Formula	Symmetry	System	Theory	Remark	Result
triclinic HfZr3O8	P1, no. 1	F replacing O (F_O), site 1a at 0.34 0.36 0.4	r2SCAN with HSE06 band edges	-	ZPL position for hole capture by a center of charge 0 4.93 eV; structural relaxation energy after a defect of charge 0 captures a hole 0.78 eV; mean phonon energy Eph for capture of a hole by the 0 charge state 70 meV; lower bound on the HR factor for hole capture at charge 0 11.2; classical activation barrier to radiationless hole capture at a centre of charge 0 5.49 eV; peak emission energy Eem for hole capture at charge 0 (if radiative) 4.15 eV
monoclinic FeNF2(100)	C2/m, no. 12	terminated by N over N, from the bulk band edges	r2SCAN+U+rVV10	-	electron affinity χ 3.0 eV
Ba2InIrO6	C2/m	(001) surface, ending in half a plane of In over O, from the bulk band edges	DFT-r2SCAN	-	E_vac − E_VBM 4.2 eV
cubic Cd3ZnSe4(100)	P-43m, no. 215	terminated by half a plane of Cd over 2 Se	r2SCAN+rVV10	-	γ_surf 0.6 J m-2
tetragonal YZnAsO	P4/nmm, no. 129	vacant As site (Va_As), in the growth that favours it most	r2SCAN with HSE06 band edges	further charges may be stable	formation energy with the Fermi level at midgap 1.32 eV
DyCr6Ge6	Amm2	(100) surface, ending in half a plane of DyGe2 over 3 Cr	DFT-r2SCAN	-	isotropic surface stress f (tensile positive) 0.3 N/m
MnPd2	Pnma	(013) surface, ending in MnPd2 over MnPd2	DFT-r2SCAN	-	vacuum work function 4.6 eV
AgIn2PSe2	I-4m2	Mg on In's site, in the growth that favours it most	r2SCAN+rVV10 with HSE06 band edges	-	defect formation energy at the valence band maximum (q = 0) 1.53 eV; defect formation energy at the valence band maximum (q = -1) 1.59 eV
hexagonal Sr5(PO4)3F(10-11)	P63/m, no. 176	terminated by half a plane of O over Sr, half a plane of O and O, from the bulk band edges	DFT-r2SCAN	-	electron affinity χ -0.1 eV
tetragonal Sc2WO6(110)	P42/mnm, no. 136	terminated by O over 2 O	DFT-r2SCAN	-	isotropic surface stress f (tensile positive) 1.1 N/m
orthorhombic BaY2O4	Pnma, no. 62	electron self-trapping	DFT-r2SCAN	no self-trapped carrier was found	self-trapping energy EST 0.00 eV
Pd2MnSn	Fm-3m	(110) surface, ending in Pd2MnSn over Pd2MnSn	DFT-r2SCAN	-	on-site magnetic moment μ of the outermost Mn atoms 4.37 Bohr magnetons